Simulation summary

r2SCAN-D4//ωB97X-D3(BJ) run on the gas-phase dissociative ionization e⁻ + MeSO3H → CH3SO3⁺ (rearranged) + H + 2 e⁻, parent molecule: methanesulfonic acid (remark: not checked against measurements) finished: thermochemical threshold at 0 K = 13.02 eV
r2SCAN+rVV10 run on low-cristobalite SiO2(101) carrying 4.9 single (Q³) SiOH groups per 100 Å², reaction O-H* + Si2Cl6 → O-SiCl3* + SiHCl3 (first ligand exchange; SiCl3 = trichlorosilyl), 1.63 nm² surface cell finished: zero-point correction to the barrier height measured from the adsorbed reactants = -0.08 eV, ΔZPE‡ relative to the separated reactants = -0.06 eV, zero-point energy correction to the adsorption energy before reaction = 0.02 eV, change in zero-point energy from isolated reactants to isolated products = -0.04 eV
LAK with a full core hole on r2SCAN geometries run on amorphous In-Ga-Zn-O (In:Ga:Zn = 1:1:2), O atom (neighbours Ga at 1.82 Å (which has 4 O), Zn at 1.89 Å (3 O), In at 2.11 Å (6 O)), defect-free, melt-quenched sample 4, broadened by 1 eV, energy scale aligned to the experimental peak of ZnO (remark: such values missed their lab check; a learned potential made the glass) finished: X-ray absorption onset E_onset at the O K edge (0.25 Mb criterion) = 531.85 eV, centre of gravity of the oxygen K-edge X-ray absorption spectrum over 528–548 eV = 538.68 eV, location of the 1st of 3 maxima in the O K-edge absorption cross-section = 533.3 eV, E_peak (O K-edge XAS, 2nd of 3 peaks) = 537.0 eV, O K-edge XAS peak energy E_peak (3rd of 3) = 539.2 eV
r²SCAN run on bcc Mo Σ5 (210)[001] symmetrical tilt grain boundary with Ag impurity, one impurity atom per 0.89 nm² (remark: not checked against measurements) finished: segregation energy to the free surface, referenced to a substitutional solute in bulk Mo, without solute migration to another surface site after cleavage (negative favours segregation) = -1.59 eV
r²SCAN run on low-density non-crystalline InGaZnO4 (mass density 5.24 g/cm³), O atom (neighbours Zn at 1.92 Å (which has 3 O), Zn at 1.94 Å (4 O), In at 2.08 Å (5 O); 2.77 Å from the defect) at interstitial H (charge -1; as H on metal; nearest metals Zn at 1.8 Å, In at 1.9 Å, In at 2.8 Å, Ga at 2.8 Å and In at 3.1 Å) (remark: such values missed their lab check; a learned potential made the glass; usually not the lowest form at this charge) finished: C_Q(¹⁷O) = 3.72 MHz, EFG tensor asymmetry = 0.82
GGA-PBEsol run on (Zn, Si) co-doped layered hexagonal Al0.75Sc0.25N with 2.08% Zn and 2.08% Si on the cation sites, layers held flat, σ = 0, single SQS configuration, Al34Sc12SiZnN48 (remark: not checked against measurements) finished: unit-cell parameter a = 3.400 angstrom, lattice constant c = 4.243 angstrom
r2SCAN on HSE06 geometries run on baddeleyite-type hafnia, boron incorporated on the hafnium sublattice, charge 0, spin 1/2, about C1 symmetry, nucleus: O with 3 Hf at 2.05 to 2.10 Å, 2.83 Å from the atom with the most spin (remark: in a test radical the isotropic part was over 25% off the all-electron value) finished: ¹⁷O Fermi contact term = -5.13 MHz, ¹⁷O dipolar hyperfine coupling T (A∥ = a_iso + 2T) = -3.27 MHz
r²SCAN run on 3C-SiC (space group F-43m) doped with 1.5×10²¹ cm⁻³ Ga occupying 3.12% of the C sites, periodic dopants in charge state q = 0, undoped lattice parameters from r2SCAN, w/o SOC (remark: not checked against measurements) finished: energy shift of the bottom of the conduction band on doping, with the cores of the host atoms lined up = 0.042 eV, spectral weight retained by the conduction band edge = 96 %, projection of the CBM state onto Ga = 3.1 %, conduction band edge spin splitting (minority minus majority) = 0.016 eV
ωB97X-D3(BJ) run on gaseous ReO2F2⁻, singlet, anion of: difluorodioxorhenium finished: Re–O distance (center to ligand) = 1.702 angstrom, Re–F distance (center to ligand) = 1.939 angstrom, ∠F–Re–F = 78 °, F-Re-O bond angle (min.) = 97 °, largest F–Re–O bond angle = 142 °, ∠O–Re–O = 109 °
LAK on r2SCAN geometries run on amorphous In-Ga-Zn oxide (In:Ga:Zn = 2:1:1), O atom (bonded to 2 In and 2 Zn; 3.69 Å from the defect) at an O vacancy holding two H (charge +2; as one H on metal and a hydroxyl; the missing O was bonded to 3 In; nearest metals In at 1.9 Å, In at 2.1 Å, In at 2.3 Å, In at 3.1 Å and Ga at 3.3 Å) (remark: such values missed their lab check; a learned potential made the glass; the sign means little, as η is near 1) finished: C_Q(¹⁷O) = 1.23 MHz
r2SCAN+rVV10 run on single Sb atom on freestanding 1T-PtS2 monolayer with two S vacancies at nearest sites on opposite faces, at the transition state for crossing the sheet finished: deformation energy of the sheet = 3.98 eV
GGA-PBEsol run on Ca/Si co-doped zinc-blende AlN (4.17% Ca and 4.17% Si, as fractions of cation sites), σ = 0, single SQS configuration, Al44Ca2Si2N48 (remark: not checked against measurements) finished: unit-cell parameter a = 4.401 angstrom
r2SCAN+rVV10 run on NF3 on NH2/H-terminated Si(100)-(2×1), one of each per dimer, with the NH2 groups all on one side of the dimer row, molecularly adsorbed at 0.85 per nm² (remark: at best metastable, as a reacted form is lower in r2SCAN+rVV10) finished: minimum nonbonded F(ads)···H(surf) distance = 2.43 angstrom, largest F-N bond length change, adsorbed minus free molecule = 0.007 angstrom
binary-encounter-Bethe (BEB) theory on Hartree-Fock orbitals with an ωB97M-V threshold run on gaseous Ga(NEt2)2, name: bis(diethylamido)gallium (remark: not checked against measurements) finished: ⟨σ_ion v⟩ for Maxwellian electrons at kT_e = 2 eV = 1e-15 m³/s, ⟨σ_ion v⟩ for Maxwellian electrons at kT_e = 3 eV = 6.4e-15 m³/s, ⟨σ_ion v⟩ for Maxwellian electrons at kT_e = 5 eV = 3.8e-14 m³/s, ⟨σ_ion v⟩ for Maxwellian electrons at kT_e = 10 eV = 1.9e-13 m³/s
r2SCAN+rVV10 run on W(110) (clean surface), surface W atom (bonded to 10 W, and to Cl and Ti of the adsorbate; level with the adsorbate-free surface's top heavy atom; one of 4 alike) beside reacted TiCl4 (split into Cl2Ti (on W) and 2 × Cl (on W)), coverage 0.88 × 10¹⁴ cm⁻² (remark: other products may be lower) finished: minimum W–W bond length = 2.70 angstrom, length of the longest tungsten–tungsten bond = 3.20 angstrom, substrate–adsorbate bond distance d(W–Cl) = 2.61 angstrom, substrate–adsorbate bond distance d(W–Ti) = 2.63 angstrom
r2SCAN ΔSCF on r2SCAN+rVV10 geometries run on (111)-oriented CoSi2 with a bare surface ending in the atomic planes Si, Co, Si, C atom (in C4H10Ga; bonded to 2 H, C and Ga; one of 2 alike) of reacted GaEt3 (split into C4H10Ga (on Co and Si) and C2H5 (on Si)), coverage 0.91 × 10¹⁴ cm⁻² (remark: its lab check passed, but had no case like this; other products may be lower) finished: C 1s binding energy (referenced to the Fermi level, calibrated to one measured line) = 282.87 eV
transition-state theory on optB88-vdW//r2SCAN+rVV10 run on amorphous WO3 with 4.1 OH per nm² (a model of tungsten's native oxide), carrying the product of Mo(CO)6 → Mo(CO)5* + CO, H2 adsorbed, 1.46 nm² surface unit cell (remark: not checked against measurements; one patch of a glass that a learned potential made; the precursor's own reaction is doubtful) finished: Ea(molecular desorption, 250 °C) in the Arrhenius rate law = 0.06 eV, base-10 logarithm of the rate constant for desorption of the intact molecule in s⁻¹ at 150 °C = 12.1, base-10 logarithm of the rate constant for desorption of the intact molecule in s⁻¹ at 250 °C = 12.3, base-10 logarithm of the rate constant for desorption of the intact molecule in s⁻¹ at 350 °C = 12.4, base-10 logarithm of the rate constant for desorption of the intact molecule in s⁻¹ at 450 °C = 12.4
PBE0-D3(BJ)/SMD//B3LYP-D4 run on reaction of the F⁻ anion with Si(OH)3–OSi(OH)3 (model compound for SiO2) that cleaves the Si–O linkage in water, associative pathway, 3 additional explicit waters, etchant concentration 1 mol/L (remark: this method missed its lab check; the change with temperature is unreliable) finished: log10 of the Eyring rate constant per bond (s⁻¹) at 80 °C and 1 M etchant = 3.5
ωB97X-D3(BJ) run on gaseous NiBr(NH2), name: amidobromonickel finished: d(Ni–Br) = 2.250 angstrom, d(Ni–N) = 1.775 angstrom, bond angle ∠(Br–Ni–N) = 180 °
r²SCAN run on 4H-silicon carbide, nitrogen–hydrogen complex (N_{i}–H_{i}), 4H polytype, charge 0, Cs symmetry, local vibrational mode: the 6th highest of 8 (remark: may lie within the host's longitudinal optical band) finished: mode frequency (harmonic) = 992 cm^-1, wavenumber ν̃ in the harmonic approximation (C-13 rather than C-12 at a site 1.09 Å away from the defect's H) = 970 cm^-1
transition-state theory on r2SCAN+rVV10 run on amorphous Al2O3 with 7.2 OH per nm², reaction O-H* + Mo(PhEt)2 → O-Mo(PhEt)(PhEt·H)* (Mo(PhEt)2 = bis(ethylbenzene)molybdenum) at a full inhibitor layer of bis(dimethylamino)dimethylsilane (bound by SiMe2(NMe2)2 + H* → SiC4H12N* + C2H7N; 1.8 per nm²), less one molecule per cell,, 1.11 nm² cell, gas at 10 Pa (remark: not checked against measurements; an unconfirmed saddle; crowded by its periodic images; one patch of a glass that a learned potential made; the slab has a lower form; with estimated vibrations) finished: kB T² d ln k/dT for the reaction from the adsorbed state at 250 °C = 1.61 eV, log10 of the prefactor of the reaction from the adsorbed state in s⁻¹ at 250 °C = 12.2, log10 of the first-order rate constant for reaction of the adsorbed species, in s⁻¹, at 250 °C = -3.3, log10 of the one-way (forward) rate per site in s⁻¹ at 250 °C, with no reverse reaction = -5.8
LAK ΔSCF on r2SCAN geometries run on amorphous In-Ga-Zn-O (In:Ga:Zn = 3:2:1), Ga atom (neighbours O at 1.86, 1.89, 1.91 and 2.04 Å; H at 1.81 Å; nearest metal In at 3.04 Å; 1.81 Å from the defect) at interstitial H (charge -1; as H on metal; nearest metals Ga at 1.8 Å, In at 2.0 Å, Zn at 2.4 Å, In at 2.5 Å and Ga at 2.8 Å) (remark: not checked against measurements; a learned potential made the glass; usually not the lowest form at this charge; includes a lasting rearrangement of the glass; without the cell's charged background, about 0.2 eV higher per unit of positive charge) finished: ΔEB(Ga 2p) with respect to the pristine-film Ga average = -0.17 eV
PBEsol on rescaled r2SCAN geometries run on tantalum nitride (#187), free-standing (11-20) nanofilm (thickness 1.76 nm), 12 ML, T = 300 K, I ∥ [0001] (remark: not checked against measurements) finished: conductance per unit width in the ballistic limit = 6.77 G₀/nm, Sharvin conductance per unit cross section GSh/A = 0.299 ×10¹⁵ S/m², Sharvin conductance per unit area relative to the bulk value = 9.36, relative conductivity σ/σ_bulk (constant-τ approximation, same τ for both) = 8.76, G↑/(G↑ + G↓) in the ballistic limit (↑ = majority spin) = 58 %
scalar-relativistic MP2 run on isolated neutral Sc–Cu atom pair, for the lowest-energy unrestricted determinant found (remark: unlike r2SCAN's) finished: number of unpaired electrons (nα − nβ) at r = 1.8 Å = 0.00, number of unpaired electrons (nα − nβ) at r = 2 Å = 0.00, number of unpaired electrons (nα − nβ) at r = 2.2 Å = 0.00